Computed values

According to DFT (PBE), Sc3Ga2N5 (space group Immm) has an enthalpy of formation of -1.10 eV/atom.
According to DFT (r2SCAN), Zn2InAl2GaO8 (space group Cm) (remark: doubtful: it includes the strain energy of another functional's geometry) has an enthalpy of formation of -2.26 eV/atom.
At the SevenNet-l3i5 (machine-learned potential) level, IrCuAl3 (space group P3m1) shows an enthalpy of formation of -0.63 eV/atom.
According to DFT (r2SCAN), Sr3AlN3 (space group P63/m) (remark: doubtful: it includes the strain energy of another functional's geometry) has an enthalpy of formation of -1.01 eV/atom.
At the DFT (PBE) level, a two-dimensional crystal of TaWSe4 (space group C2/m) (1L nanosheet) (remark: doubtful: it includes the strain energy of another functional's geometry) shows an enthalpy of formation of -0.67 eV/atom.
At the DFT (PBEsol) level, TlGaPAs (space group R3m) shows an enthalpy of formation of -0.05 eV/atom.
At the DFT (PBE) level, Sn4SiGe3 (space group Cm) shows an enthalpy of formation of 0.09 eV/atom.
According to MACE-MPA-0 (machine-learned potential), TaNbCr4 (space group P63mc) has an enthalpy of formation of -0.07 eV/atom.
According to WC, chalcopyrite BeSiAs2 (remark: doubtful: it includes the strain energy of another functional's geometry) has an enthalpy of formation of -0.21 eV/atom.
At the PET-OMat-S (machine-learned potential) level, Cd4SSeTe2 (space group R3m) shows an enthalpy of formation of -0.52 eV/atom.
According to DFT (r2SCAN), CoNiGeSi (space group Pmm2) has an enthalpy of formation of -0.19 eV/atom.
At the revPBE+D3(BJ) level, In3GaAl2As6 (space group Pm) (remark: doubtful: it includes the strain energy of another functional's geometry) shows an enthalpy of formation of -0.22 eV/atom.